hexagonal Pd5Mn [P-62m] by DFT (r2SCAN) (remark: not the ground state) => incompressibility 168 GPa
tetragonal Al2PtMo [P4/mmm], biaxially strained by -2% in the (001) plane by HSEsol+SOC => lowest optical phonon frequency at Γ (imaginary shown as negative) 103.3 1/cm
tetragonal Al4GeAs2Se [I-42m] by DFT-LDA (remark: doubtful) => hole eff. mass (directional harmonic avg.) 0.498 m0
Ag2In [Pmmn] by DFT-LDA => cell volume per atom 18.0 Å³ per atom
monoclinic AlPSeS2 [C2/m] by MN15 => computed energy band gap 3.35 eV
orthorhombic Hg2BeSe2Te [Imm2] by hybrid DFT (HSE06) => CBM effective mass 0.08 m0
tetragonal BiBa4Te2I [I4/mmm] by PET-OMAD-S (machine-learned potential) => G_Hill 13.56 GPa, modulus of elasticity (Hill average) 34.67 GPa, elastic tensor component C11 67.30 GPa, elastic tensor component C12 8.00 GPa, elastic tensor component C13 7.60 GPa, elastic tensor component C33 54.97 GPa
trigonal Hf2C [P-31m], in the Ta2C lattice by hybrid DFT (HSE06) => computed energy band gap 0.00 eV
monoclinic SnMgO3 [P2_1/m] by DFT (PBEsol) => heat of formation -2.10 eV atom⁻¹
rhombohedral TaZr3C2N2 [R-3m] by r²SCAN+D3(BJ)-ATM => D(E) averaged from about 0.2 eV below to about 0.2 eV above E_F 0.293 states/eV per atom
ZnIn2SnO6 [R3] by DFT (PBEsol) => CBM effective mass 0.17 m0
tetragonal Al2InYN4 [I-4] by DFT (PBEsol) (remark: without LO-TO splitting) => maximum zone-center phonon frequency (no LO-TO splitting) 673 1/cm
trigonal AlGaNP [P3m1], uniaxially strained by -2.25% along [11-20] by DFT (r2SCAN) (remark: without LO-TO splitting) => maximum zone-center phonon frequency (no LO-TO splitting) 734 1/cm
tetragonal ZnCuZr4 [P4/mmm] by DFT (r2SCAN) => theoretical density 6.891 g/cm3, mean nearest-neighbor separation 2.884 Å, unit-cell edge length a 3.251 Å, lattice parameter c 11.26 Å, average Zr-site bond length (12 nearest neighbors) 3.093 Å
rhombohedral FeMn3Hf2 [R-3m], uniaxially strained by -1% along [0001] by vdW-DF-cx => net magnetization 0.52 μB per atom
tetragonal AgCd2BaSi [I4mm] by DFT-LDA => heat of formation -0.31 eV atom⁻¹
rhombohedral Ca4As2BrI [R-3m] by DFT-LDA => computed E_g (direct) 1.528 eV
monoclinic RuCaO4F [C2/m] by HISS => largest local magnetic moment (spin contribution) 0.457 Bohr magnetons
triclinic NiLaO4 [P-1], uniaxial ε_[001] = +2%, ε_⊥ = 0 by PET-OMat-S (machine-learned potential) => lowest optical phonon frequency at Γ (imaginary shown as negative) 88.78 1/cm
orthorhombic AuRb2Br3Cl [Amm2] by AM05 => cell volume per atom 36.8 Å³ per atom
Cu2CdSiS2Te2 [C2] by hybrid DFT (HSE06) => unit-cell edge length a 12.36 Å, b 5.824 Å, lattice parameter c 5.810 Å, theoretical density 5.178 g/cm3, mean nearest-neighbor separation 2.348 Å, angle between the a and c axes of the conventional cell 115.8 °
Ag3SbO4 [P-43n], +1% uniaxial strain along [110] by DFT (PBEsol) => computed energy band gap 0.00 eV
tetragonal CdZnO2 [P4/mmm], uniaxial ε_[001] = +3.6%, ε_⊥ = 0 by hybrid DFT (HSE06) => lowest optical phonon frequency at Γ (imaginary shown as negative) -179.1 1/cm
L21 InPd2Gd, biaxially strained by -1% in the (001) plane by DFT (r2SCAN) => D(E) averaged from about 0.2 eV below to about 0.2 eV above E_F 0.528 states/eV per atom, Fermi velocity averaged over the Fermi surface 6.560 10⁵ m/s, electron spin polarization in an energy window around E_F 0.91 %, largest local magnetic moment (spin contribution) 7.113 Bohr magnetons, strain energy per atom 1.292 meV per atom, avg. in-plane stress (+ = tension) -1.093 GPa